First-principles data

Within r²SCAN, tetragonal titanium orthosilicate [I4<sub>1</sub>/amd] is found to have a bulk elastic modulus of 248 GPa.
Within r²SCAN, orthorhombic HfMoN<sub>2</sub> [Pnma] is found to have a bulk elastic modulus of 306 GPa.
Within r²SCAN, orthorhombic Co<sub>4</sub>Ir<sub>5</sub> [Immm] is found to have a bulk elastic modulus of 282 GPa.
Within PBEsol, ScCu4Hg [F-43m] is found to have a bulk elastic modulus of 136 GPa.
Within r²SCAN, monoclinic SnGe<sub>2</sub>O<sub>6</sub> [C2/c] is found to have a bulk elastic modulus of 78 GPa.
Within r²SCAN, Gd2ZrO5 [Pnma] is found to have a bulk elastic modulus of 125 GPa.
Within r²SCAN, monoclinic MgTi<sub>4</sub>O<sub>9</sub> [C2/m] is found to have a bulk elastic modulus of 171 GPa.
Within r²SCAN, tetragonal Cr<sub>3</sub>MnGa<sub>2</sub> [P4mm] (no spin) is found to have a bulk elastic modulus of 215 GPa.
Within r²SCAN, monoclinic Al<sub>3</sub>AsSe<sub>3</sub> [Cm] is found to have a bulk elastic modulus of 45 GPa.
Within r2SCAN+rVV10, kesterite Cu<sub>2</sub>ZnGeTe<sub>4</sub> is found to have a bulk elastic modulus of 57 GPa.
orthorhombic Fe<sub>3</sub>Zn [Cmmm] was studied in r²SCAN, where its bulk elastic modulus equals 154 GPa.
Within PBEsol, tetragonal LaIr<sub>2</sub>As<sub>2</sub> [P4/nmm] is found to have a bulk elastic modulus of 169 GPa.